amorphous HfO₂ film surface with an areal OH density of 6.7/nm², reaction [C2H2N3]* + Hf(NMe2)4 → NMe2* + [C2H2N3]Hf(NMe2)3* (Hf(NMe2)4 = tetrakis(dimethylamido)hafnium) at a full inhibitor layer of 1,2,4-triazole (bound by triazole + OH* → C2H2N3* + H2O; 4.2 per nm²), 1.19 nm² supercell / rev-vdW-DF2//r²SCAN+rVV10 (remark: not checked against measurements; an unconfirmed saddle; one patch of a glass that a learned potential made) / saddle-point energy relative to the isolated reactants: 0.14 eV / transition-state energy relative to the adsorbed state: 1.26 eV
a-SiCN:H (39 at.% H, Si₃₆N₂₂C₂₈H₅₄), reaction Si-N + HCl → Si-Cl + H-N of one molecule with one Si-N bond, on average for 3 bonds taken as representative / rev-vdW-DF2 on r²SCAN+rVV10 geometries (remark: barely checked against measurements; the glass is a bond-switching model; probably about 0.2 eV too low, to judge by coupled cluster on molecules; many such bonds gave no path; at some sites a higher saddle may lie on the way) / ETS (vs. free gas + empty glass): 0.57 eV
amorphous Al₂O₃ film surface with an areal OH density of 7.2/nm², reaction O-H* + Ru(tmm)(CO)3 → O-Ru(CO)3(tmm·H)* (Ru(tmm)(CO)3 = tricarbonyl(trimethylenemethane)ruthenium) at a full inhibitor layer of aniline (bound by aniline + OH* → C6H6N* + H2O; 4.5 per nm²), less one molecule per cell,, 1.11 nm² supercell / HSE06-D3(BJ)//r²SCAN+rVV10 (remark: not checked against measurements; a surface atom is drawn up, over an unknown barrier; from a constrained structure, not a true saddle; one patch of a glass that a learned potential made; the slab has a lower form) / saddle-point energy relative to the isolated reactants: 3.46 eV / transition-state energy relative to the adsorbed state: 4.00 eV / shift of the transition-state energy by the inhibitor, inhibited less uninhibited surface, each at its best site: 2.80 eV
hydroxylated monoclinic ZrO2(-111), with 4.5 bridging OH per nm², reaction O-H* + Hf(OtBu)4 → O-Hf(OtBu)3* + tBuOH (Hf(OtBu)4 = tetrakis(tert-butoxo)hafnium), 1.33 nm² cell / r²SCAN+rVV10 (remark: this method missed its lab check on barriers) / saddle-point energy relative to the isolated reactants: -2.14 eV
bare TiN(100), reaction [C2H3O2]* + Ru(EtCp)(dmpd) → dmpd* + [C2H3O2]Ru(EtCp)* (Ru(EtCp)(dmpd) = (2,4-dimethylpentadienyl)(ethylcyclopentadienyl)ruthenium) at a full inhibitor layer of acetic acid (bound by AcOH → C2H3O2* + ½ H2; 5.6 per nm²), less one molecule per cell,, 1.78 nm² cell / r²SCAN+rVV10 (remark: not checked against measurements; from a constrained structure, not a true saddle) / saddle-point energy relative to the isolated reactants: 3.26 eV / transition-state energy relative to the adsorbed state: 4.54 eV
bare Ru(0001) surface, reaction [C4H9S]* + Ru(dmpd)2 → dmpd* + [C4H9S]Ru(dmpd) (Ru(dmpd)2 = bis(2,4-dimethylpentadienyl)ruthenium) at a full inhibitor layer of butanethiol (bound by BuSH → C4H9S* + ½ H2; 5.7 per nm²), 1.57 nm² supercell / r²SCAN+rVV10 (remark: not checked against measurements; a surface atom is drawn up, over an unknown barrier; an inhibitor lifts off the surface, over an unknown barrier; from a constrained structure, not a true saddle) / saddle-point energy relative to the isolated reactants: 7.24 eV / transition-state energy relative to the adsorbed state: 7.79 eV
bare W(110) surface, reaction [C2H5S]* + HfCp(NMe2)3 → NMe2* + [C2H5S]Hf(C5H5)(NMe2)2 (HfCp(NMe2)3 = (cyclopentadienyl)tris(dimethylamido)hafnium) at a full inhibitor layer of ethanethiol (bound by EtSH → C2H5S* + ½ H2; 6.1 per nm²), less one molecule per cell,, 1.48 nm² supercell / rev-vdW-DF2//r²SCAN+rVV10 (remark: not checked against measurements; from a constrained structure, not a true saddle) / saddle-point energy relative to the isolated reactants: 1.98 eV / transition-state energy relative to the adsorbed state: 2.32 eV
a-Si₃N₄ slab terminated by NH₂ (4.3 nm⁻²) and NH (4.3 nm⁻²), reaction N-H* + MoO2Br2 → N-MoO2Br* + HBr at a full inhibitor layer of acetylacetone (enol) (bound by Hacac + NH2* → C5H7O2* + NH3; 3.4 per nm²), less one molecule per cell,, 1.16 nm² supercell / HSE06-D3(BJ)//r²SCAN+rVV10 (remark: not checked against measurements; from a constrained structure, not a true saddle; its edge-sharing tetrahedra may be unusually reactive; one patch of a glass that a learned potential made; the products lie above the transition state; the slab has a lower form) / saddle-point energy relative to the isolated reactants: -0.01 eV / shift of the transition-state energy by the inhibitor, inhibited less uninhibited surface, each at its best site: 1.19 eV
amorphous Ga2O3, reaction Ga-O + H2O → Ga-OH + H-O of one molecule with one Ga-O bond, at one 1.89 Å bond picked for a low transition state, with the attacked Ga bonded to 5 O, and the leaving O to 3 Ga at angles of 103° and 118° to the bond / r²SCAN on r²SCAN+rVV10 geometries (remark: barely checked against measurements; a learned potential made the glass; probably about 0.2 eV too low, to judge by coupled cluster on molecules; the search is unsure in glasses with a metal) / ETS (vs. free gas + empty glass): -0.39 eV
H-passivated Si(100)-2×1 with each dimer atom bonded to one H, reaction [C4H9O3P]H* + MoCl5 → [C4H9O3P]MoCl4* + HCl at a full inhibitor layer of butylphosphonic acid (bound by BuPO3H2 + H* → PC4H10O3* + H2; 5.1 per nm²), 1.18 nm² supercell / HSE06-D3(BJ)//r²SCAN+rVV10 (remark: not checked against measurements; from a constrained structure, not a true saddle; its electronic state is in doubt; the true top may be higher) / saddle-point energy relative to the isolated reactants: 1.68 eV / transition-state energy relative to the adsorbed state: 2.26 eV
dried amorphous SiO2, with strained, exposed Si and 1.4 free OH per nm², reaction O-H* + SiMe3(NMe2) → O-SiMe3* + HNMe2 (first ligand exchange), 1.45 nm² cell / rev-vdW-DF2//r²SCAN+rVV10 (remark: r2SCAN+rVV10 missed its lab check on barriers; one patch of a glass that a learned potential made) / energy of the transition state above the separated reactants: -0.43 eV / reverse barrier height with respect to the products in their adsorbed state: 0.95 eV
bare Cu(111) surface, reaction SiH2I2 → SiH2I* + I* at a full inhibitor layer of aniline (bound by aniline → C6H6N* + ½ H2; 5.4 per nm²), less one molecule per cell,, 1.48 nm² supercell / r²SCAN+rVV10 (remark: not checked against measurements; the top may be a constrained point on the way into the layer) / saddle-point energy relative to the isolated reactants: 0.02 eV
bare Pt(111), reaction Ru(tmm)(CO)3 → Ru(tmm)(CO)2* + CO* (Ru(tmm)(CO)3 = tricarbonyl(trimethylenemethane)ruthenium) at a full inhibitor layer of aniline (bound by aniline → aniline*; 1.8 per nm²), less one molecule per cell,, 1.67 nm² cell / r²SCAN+rVV10 (remark: not checked against measurements) / saddle-point energy relative to the isolated reactants: -3.72 eV / transition-state energy relative to the adsorbed state: 0.24 eV / shift of the transition-state energy by the inhibitor, inhibited less uninhibited surface, each at its best site: -0.03 eV / energy change of reaction from isolated reactants to adsorbed products: -4.17 eV
bare Mo(110) surface, reaction [C5H14NSi]* + Mo(NtBu)2(NMe2)2 → NMe2* + [C5H14NSi]Mo(NtBu)2(NMe2)* (Mo(NtBu)2(NMe2)2 = bis(tert-butylimido)bis(dimethylamido)molybdenum) at a full inhibitor layer of (dimethylamino)trimethylsilane (bound by SiMe3(NMe2) → SiC5H14N* + ½ H2; 2.0 per nm²), 1.54 nm² supercell / optB88-vdW//r²SCAN+rVV10 (remark: not checked against measurements) / saddle-point energy relative to the isolated reactants: 0.38 eV / transition-state energy relative to the adsorbed state: 1.62 eV / energy change of reaction from isolated reactants to adsorbed products: -0.95 eV
vitreous Si₂N₂O, reaction Si-N + H2 → Si-H + H-N of one molecule with one Si-N bond, single reaction site chosen for low ETS and low E_product, 1.88 Å bond, first shell of attacked Si: 4 N, of leaving N: 3 Si, θ at N = 89° and 156° relative to the bond / rev-vdW-DF2 on r²SCAN+rVV10 geometries (remark: barely checked against measurements; a learned potential made the glass; probably about 0.2 eV too low, to judge by coupled cluster on molecules) / ETS (vs. free gas + empty glass): 1.21 eV / transition-state energy above the molecule's lowest state beside the bond: 0.62 eV
amorphous Ta2O5 with 4.7 OH per nm², reaction [C4H9S]* + Ru(EtCp)2 → EtCp* + [C4H9S]Ru(EtCp) (Ru(EtCp)2 = bis(ethylcyclopentadienyl)ruthenium) at a full inhibitor layer of butanethiol (bound by BuSH + OH* → C4H9S* + H2O; 3.1 per nm²), less one molecule per cell,, 1.27 nm² cell / ωB97M-V//r²SCAN+rVV10 (remark: not checked against measurements; from a constrained structure, not a true saddle; one patch of a glass that a learned potential made; the products lie above the transition state; the slab has a lower form) / saddle-point energy relative to the isolated reactants: 0.95 eV